Calculated properties

When the (0 0 1) Al₂O₃ surface [P2₁/c, monoclinic] (t_film = 7.5 Å) is calculated with r²SCAN+D3(BJ)-ATM, the IP is 7.1 eV. When the neutral boron vacancy in Al₂GaBP₄ [P3m1, trigonal] (calculated in a cell of 32 atoms) is calculated with r²SCAN (remark: doubtful: the cell, or its vacuum, may be too small for this result), the mean radial shift ⟨Δr⟩ of the defect's first neighbours (negative if inward) is 0.324 Å and the maximum host-atom displacement Δr_max is 0.806 Å. When Nb substituting for Sc (3-fold site) in Sc3C2Sb [P63/mmc] (1 in 18) is calculated with optB88-vdW (remark: doubtful: the cells may differ in a second way, such as a distortion that only some of them made, so their differences needn't come from the stated change), the electronic DOS in a window of about ±0.4 eV centered on the Fermi energy is 0.364 states/eV per atom. We ran r²SCAN on a (112̄0)-oriented film of RhTiGe (slab thickness of about 9 Å, indexed in the ordered cell, Rh atoms nearest the surface replaced with Ir) and found that its electron work function is 4.6 eV. When the (1 1 0) In₂Ca₂Sr₂N surface [I4₁/amd, tetragonal] (t_film = 7.3 Å) is calculated with PBEsol, the electron work function is 2.6 eV. We ran PBEsol on a substitutional vanadium impurity at the hafnium site in NbHf₂Al₄C₆ [R3̄m, rhombohedral] (1 out of 8) (remark: doubtful) and found that its substitutional energy is 2.1 eV. We ran r²SCAN on Pt substituting for Ni in Ir7Ni [Fm-3m] (1 in 4) and found that its electronic DOS in a window of about ±0.4 eV centered on the Fermi energy is 0.945 states/eV per atom and its spin polarisation of the electronic states near the Fermi level is -2.26 %. We ran BEEF-vdW on AuBa₂P [R3m, rhombohedral] and found that its reciprocal of the direction-averaged inverse hole effective mass is 2.486 m₀.